Computed values

crystal & symmetry & method & remark & K$_{0}$ [GPa] \\
\hline
Bi$_{2}$Se$_{2}$Te & Pm & r2SCAN+D3(BJ) & - & 31 \\
CaCrMnP$_{2}$ & I$\bar{4}$m2 & PET-OMat-S (machine-learned potential) & - & 55 \\
NiAlSn & F$\bar{4}$3m & PBEsol & - & 116 \\
Na2AlCoO4 & P2/m & MACE-MPA-0 (machine-learned potential) & - & 91 \\
LiNbF$_{6}$ & R$\bar{3}$ & vdW-DF-cx & doubtful: it relaxed to a cell whose proportions differ from the given one's by over 8% & 17 \\
TiAg$_{2}$Al & Fm$\bar{3}$m & HSE06 & - & 123 \\
Lu4ScCd5 & P4/mmm & PET-OMat-S (machine-learned potential) & - & 61 \\
YAlO$_{2}$S & P4mm & SevenNet-l3i5 (machine-learned potential) & - & 114 \\